Computed values

asymmetric 52.2° grain boundary (3 -4 0)/(2 -11 10) (Σ75) in bcc Mo
functional: DFT (r2SCAN)
remark: not checked against measurements
E_GB: 2.03 J/m^2

[1-10] symmetric tilt Σ33(441) GB in body-centred cubic Ta
functional: RPBE
remark: the same calculation in r2SCAN missed its lab check; may depend on the cell's size
E_GB: 1.207 J/m^2

rock-salt TaC Σ3 (11-1)/(-1-15)[1-10] asymmetric tilt grain boundary
functional: RPBE
remark: not checked against measurements
E_GB: 1.876 J/m^2

asymmetrical tilt boundary (-1 7 -6)/(-2 3 -1) in face-centered cubic copper, tilt axis [111], misorientation 33.3°
functional: DFT-PBEsol
remark: not checked against measurements
E_GB: 1.06 J/m^2

Σ31 (651)[-111] symmetric tilt grain boundary in bcc Nb
functional: DFT-PBEsol
remark: the same calculation in r2SCAN missed its lab check; may depend on the cell's size
E_GB: 0.895 J/m^2

Σ75 (7-51)[11-2] symmetric tilt grain boundary in fluorite NiSi2
functional: DFT-PBEsol
remark: not checked against measurements; a lower structure may exist; may depend on the cell's size
E_GB: 0.937 J/m^2

the (31-43) twin boundary in hcp Zr
functional: RPBE
remark: the same calculation in r2SCAN missed its lab check; may depend on the cell's size; the boundary is a wide layer
E_GB: 0.605 J/m^2

Σ31 (7-32)[11-2] symmetric tilt grain boundary in CsCl-type RuAl
functional: DFT (r2SCAN)
remark: not checked against measurements
E_GB: 1.788 J/m^2
interfacial excess volume per unit area: 0.31 Å

the Σ75 (7-51)[11-2] symmetric tilt grain boundary in CsCl-type NiAl
functional: DFT (r2SCAN)
remark: not checked against measurements; may depend on the cell's size
E_GB: 1.335 J/m^2
interfacial excess volume per unit area: 0.32 Å

the Σ17 (410)[001] symmetric tilt grain boundary in rutile SnO2
functional: DFT-PBEsol
remark: not checked against measurements; a lower structure may exist; may depend on the cell's size
E_GB: 1.423 J/m^2

Σ27 (115)[1-10] symmetric tilt grain boundary in rock-salt MgO
functional: hybrid DFT (HSE06)
remark: not checked against measurements
E_GB: 2.126 J/m^2

the Σ51 (117)[1-10] symmetric tilt grain boundary in CsCl-type RhAl
functional: DFT-PBEsol
remark: not checked against measurements
E_GB: 1.297 J/m^2

Σ21 (111) twist grain boundary in diamond-cubic Ge
functional: DFT (r2SCAN)
remark: not checked against measurements
E_GB: 0.528 J/m^2
grain boundary excess volume per unit area: 0.17 Å

Σ43 (335)[1-10] symmetric tilt grain boundary in fcc Au
functional: DFT-PBEsol
remark: the same calculation in r2SCAN missed its lab check; a lower structure may exist
E_GB: 0.399 J/m^2

Σ29 symmetric tilt GB with boundary plane (730) and rotation axis [001] in face-centred cubic Rh
functional: RPBE
remark: the same calculation in r2SCAN missed its lab check
E_GB: 1.462 J/m^2

monoclinic HfO2 with a (122) twin boundary
functional: DFT (r2SCAN)
remark: not checked against measurements
E_GB: 1.321 J/m^2
grain boundary excess volume per unit area: 0.06 Å